First-principles data

3C-SiC (F-43m) with Zn on 3.12% of the C sites (1.5×10²¹ cm⁻³), periodic array of neutral dopants, at the undoped r2SCAN lattice, no spin-orbit coupling
functional: TASK on r²SCAN geometries
remark: not checked against measurements; the valence band edge is ill-defined
calculated mean position of the majority-spin Zn p level in the band gap with respect to the valence band top: 1.24 eV
calculated lower edge of the majority-spin Zn p in-gap level relative to the valence band maximum: 0.90 eV
calculated upper band edge of the in-gap Zn p level (majority spin) above the VB edge: 1.51 eV
fractional occupation of the in-gap Zn p level in the majority spin channel: 100 %
fraction on the zinc atom of the majority-spin Zn p level in the gap: 29 %